Calculations on a surface Si atom (bonded to 3 Si, and to C of the adsorbate; level with the adsorbate-free surface's top heavy atom) beside reacted CF2 (turned into CHF2 (with H from the slab, on Si)) on Si(110) with a full monolayer of H, one bound to each top Si atom (surface coverage 0.80 nm⁻²) with r2SCAN+rVV10 (remark: other products may be lower) yield a shortest Si–Si bond length of 2.34 Å, a max. Si-Si bond distance of 2.35 Å and an interatomic distance of the Si-C bond (substrate to adsorbate) of 1.96 Å.
With r2SCAN+rVV10, we obtain for a surface Si atom (bonded to 2 Si and 3 Ti, and to 2 Si of the adsorbate; 0.1 Å below the adsorbate-free surface's top heavy atom) beside reacted Si2Cl6 (split into Cl2Si2 (on Si and Ti), 3 × Cl (on Ti) and Cl (on Si and Ti)) on pristine C54 TiSi₂(001) (surface coverage 0.64 nm⁻²) (remark: the thin slab distorts; the surface is metastable, as it has a lower form; other products may be lower) a shortest Si–Si bond length of 2.40 Å, a max. Si-Si bond distance of 2.45 Å, a smallest bond length d(Si–Ti) of 2.55 Å, a Si-Ti bond length (max) of 2.61 Å, a shortest bond length Si-Si (to the adsorbate) of 2.40 Å and a longest bond length Si-Si (to the adsorbate) of 2.50 Å.